Task: estimate the r2SCAN+D3(BJ) result for carbon diselenide (Cmce, #64) (pressurized to 2 GPa).
Answer: H − H(P42/mnm) -34.03 meV atom⁻¹